First-principles data

When the (110) surface of non-polar orthorhombic (Pbcn) Hf0.5Zr0.5O2 (with water at a chemical potential of -1.5 eV from a free molecule's energy at 0 K, lowest termination found) is calculated with r²SCAN+rVV10 (remark: not checked against measurements), the surface energy is 1.75 J/m² and the water coverage is 0 H2O per nm².

When the (112) surface of tetragonal (P42/nmc) ZrO2 (indexed on the primitive cell, with water at a chemical potential of -1.0 eV from a free molecule's energy at 0 K, lowest termination found) is calculated with r²SCAN+rVV10 (remark: this method missed its lab check), the surface energy is 1.09 J/m².

When the (011) surface of non-polar orthorhombic (Pbcn) HfO2 (bare, lowest termination found) is calculated with r²SCAN+rVV10 (remark: not checked against measurements), the surface energy is 2.07 J/m².